1. cadmium tin phosphide (CdSnP2) in P3m1, No. 156, (11-20) facet, 6.2 Å film: GGA-PBEsol average nearest-neighbor distance ⟨dNN⟩ 2.477 Å, film thickness (nucleus to nucleus) 4.738 Å, shortest interatomic contact 2.400 Å
2. SiGe5C6 in P31m, (10-10) surface, 9.5 Å film: GGA-PBEsol average nearest-neighbor distance ⟨dNN⟩ 1.725 Å, film thickness (nucleus to nucleus) 8.362 Å, shortest interatomic contact 1.346 Å
3. CoCuSn2 in P-3m1, No. 164: r²SCAN volume per atom 17.6 Å³ per atom
4. ZrTi2N3 in P-3m1, No. 164, V_Zr^{0} defect, 24-atom cell: GGA-PBEsol DOS within ~0.4 eV of EF 0.366 states/eV per atom